Calculated properties

compound  system  theory  remark  Ea [eV]  activation energy of the reverse reaction starting from the adsorbed products [eV]  overall barrier height, largest energy difference between any state and a later, higher one, counting desorption [eV]
amorphous SiO2 with a surface OH concentration of 4.1 per nm²  reaction O-H* + O-Sn(NMe2)3* → (O)2Sn(NMe2)2* + HNMe2 (later ligand exchange; following O-H* + Sn(NMe2)4 → O-Sn(NMe2)3* + HNMe2; the grafted Sn is bonded to one O of the surface), 1.45 nm² surface cell  rev-vdW-DF2//r2SCAN+rVV10  r2SCAN+rVV10 missed its lab check on barriers; one patch of a glass that a learned potential made  0.35  0.72  0.78